First-principles data

At the r2SCAN+rVV10 with HSE06 band edges level, C$_{P}$ in o-silicon phosphide (Wyckoff position 4a at (0, 0.11, 0.35), chemical potentials most favourable to the defect) shows a defect formation enthalpy with the Fermi energy at midgap of 1.98 eV.

At the r2SCAN+rVV10 level, a (001)-oriented surface of BiPSr$_3$ (space group Pnma, #62) (terminated by 2 Sr, with Sr beneath) shows a surface energy σ of 0.69 J/m².

According to DFT (r2SCAN), a (110)-oriented surface of TaH (tantalum monohydride) (space group Cccm, #66) (terminated by half a plane of TaH$_2$, with Ta beneath) has a surface energy σ of 2.42 J/m².

According to DFT (r2SCAN), a self-trapped hole polaron in palmierite-type strontium orthophosphate has an E$_{trap}$ of 0.99 eV, an energy level above the valence band maximum of 2.85 eV, a distortion energy E$_{dist}$ of 1.86 eV and a migration barrier of 0.06 eV.

At the r2SCAN with HSE06 band edges level, Cl on S's site in marcasite FeS2 (space group Pnnm) (in the growth that favours it most) shows a defect formation enthalpy with the Fermi energy at midgap of 1.99 eV.

At the r2SCAN with HSE06 band edges level, V$_{S}$ in Bi$_3$In$_4$S$_{10}$ (space group P$\bar{1}$, #2) (atomic position 2i: 0.37, 0.52, 0.9) (remark: further charges may be stable) shows a trap level E$_t$ − E$_v$ (0/4+) of 0.70 eV, a trap depth E$_c$ − E$_t$ (0/4+) of 0.88 eV, a trap level E$_t$ − E$_v$ (2-/0) of 1.01 eV and a trap depth E$_c$ − E$_t$ (2-/0) of 0.57 eV.

At the r2SCAN+rVV10 level, the (001) surface of Ba2P7Cl (space group P21/m) (ending in P over P and Ba, from the bulk band edges) shows an ionization potential of 4.64 eV.

According to DFT (r2SCAN), V$_{C}$[0] in CInY$_3$ (space group Pm$\bar{3}$m, #221) (μ_C at the C-rich limit) has an unrelaxed E$_{form}$ of 1.97 eV.